Simulation summary

Within r2SCAN meta-GGA, YScTe2 (space group R-3m) is found to have a computed electronic band gap of 0.0 eV.

GePoO₄ (space group I4₁/a, no. 88) was studied in r2SCAN meta-GGA, where its static dielectric constant ε_0 equals 40.

Within HSE06+D3, LiBaLuS3 (space group Cmcm) is found to have a magnetization M of 0.0 μB/atom.

Within r2SCAN meta-GGA, Sc₂Ge₂O₇ (space group P4₁2₁2, no. 92) is found to have a static dielectric constant ε_0 of 13.

Within r2SCAN meta-GGA, shandite-type Pd₃Tl₂S₂ is found to have an electrical resistivity at 300 K of 69 micro-ohm cm.

Within HSE06 hybrid DFT, CuAlTe₂ (space group I4̄2d, no. 122) is found to have a volume per atom of 28 Å³/atom.

NaCaNbS₄ (space group Pnma, no. 62) was studied in r2SCAN meta-GGA, where its mass density equals 2.55 g/cm³, its signed distance to the hull of all other phases (positive above) equals 30 meV/atom and its energy of cohesion equals 4.60 eV per atom.

BaCdBiF (space group P4/nmm, no. 129) was studied in r2SCAN meta-GGA, where its mass density equals 7.35 g/cm³, its signed distance to the hull of all other phases (positive above) equals -26 meV/atom and its energy of cohesion equals 3.51 eV per atom.

Within r2SCAN meta-GGA, Ca₂TiGeO₆ (space group P2₁/c, no. 14) is found to have a volume per atom of 11 Å³/atom.

Within GGA-PBEsol, ScIr2In (space group Fm-3m) is found to have an E_form of -0.6 eV per atom.

Within PBE, from the optical spectrum, MgPt₄In₄ (space group R3̄m, no. 166) (wavelength: 633, thickness: 10) is found to have an intraband plasma frequency of 5.48 eV.

SrPtGa₆ (space group P4/mmm, no. 123) was studied in r2SCAN+rVV10, from the Fermi surface, where its ⟨ħω_p⟩ equals 5.41 eV.